Formula; Symmetry; Case; Method; Remark; Result; expt.
In4As3P; P-43m; -; DFT (LDA); doubtful: it includes the strain energy of another functional's geometry; enthalpy of mixing ΔH_mix from the F-43m end members InP and InAs 4.322 meV per atom; -
Fe2O3; R-3c; (0001) surface, 6.6 Å film; DFT (LDA); doubtful: it includes the strain energy of another functional's geometry; surface energy per unit area 1.9 J m-2; Fe2O3 (haematite, R-3c): mean surface energy 1.357 J/m² (surface free energy in vacuo)
beta-nickel monoaluminide; -; -; DFT-PBE; -; density of electronic states g(E) within roughly 0.4 eV on either side of the Fermi level 0.432 states/eV per atom; -
BiSbTe3; P21/m; sheet, 2 layers; optB86b-vdW; -; VBM depth below vacuum 5.0 eV; -
tetragonal ordered Mg0.8Cd0.2S; #119; -; DFT-PBEsol; -; conduction-band effective mass 0.25 m0; -
monoclinic ordered In0.5Al0.5N; #8; Pb substitutional on Al (site 1 of 3), 1 in every 9 substituted; DFT-PBE; -; energy of substitution 5.1 eV; -
CsTaTe3; P63/mmc; Rb substituting for Cs, 1 in 6; DFT (r2SCAN); doubtful: the cells may differ in a second way, such as a distortion that only some of them made, so their differences needn't come from the stated change; "unit-cell edge length a 8.218 Å; lattice parameter c 6.374 Å; ⟨d⟩ from the doped site to its 12 NNs 4.029 Å; relative change in volume per atom -0.448 %"; -
cubic ordered Zn0.25Cd0.75Se; #215; -; Stillinger-Weber (force field); -; volume 26 Å^3/atom; -
monoclinic Al3InGa2P3As3; #8; S substitutional on P (site 1 of 2), 1 in every 9 substituted; DFT-PBEsol; -; "unit-cell edge length a 6.902 Å; b lattice parameter 11.94 Å; lattice parameter c 6.887 Å; ⟨d⟩ from the doped site to its 4 NNs 2.493 Å; relative change in volume per atom 0.205 %"; -
monoclinic In3Ga3Sb2As4; #8; (010)-oriented surface, d_slab = 6.4 Å; DFT (LDA); doubtful: the gap is so narrow that the bands may be crossed or inverted; calculated Eg (direct) 0.425 eV; -
cubic Ta2NbIr; #225; neutral vacant Ir site, 32 atoms per supercell; DFT-PBEsol; -; density of electronic states g(E) within roughly 0.4 eV on either side of the Fermi level 0.535 states/eV per atom; -
monoclinic ZrSn2S6; #12; atomically thin sheet, 2-layer; DFT (LDA); -; conduction-band effective mass 0.81 m0; -